Simulation summary

formula	space group	system	method	density of states within about 0.4 eV of the Fermi energy [states/eV per atom]	polycrystalline shear modulus in the Voigt-Reuss-Hill approximation [GPa]	aggregate Young's modulus Y (VRH) [GPa]	isotropic Poisson ratio (VRH)	polycrystalline longitudinal sound velocity [km/s]	polycrystalline shear wave velocity [km/s]
Ga2ZnMgTi2	P-3m1	(2+2) SL	PBEsol	0.581	72.61	177.2	0.220	5.947	3.564